{"compound": "HfSc3Ga2Al2", "space_group": "C2/m", "method": "GGA-PBE", "remark": "doubtful: the cell and its end members may not have kept one structure", "energy of mixing from Sc2GaAl and Hf2GaAl in the Cmmm structure [meV/atom]": 17.36}
{"compound": "HfScGaAl", "space_group": "#74", "method": "GGA-PBE", "remark": "doubtful: the cell and its end members may not have kept one structure", "energy of mixing from Sc2GaAl and Hf2GaAl in the Cmmm structure [meV/atom]": 33.28}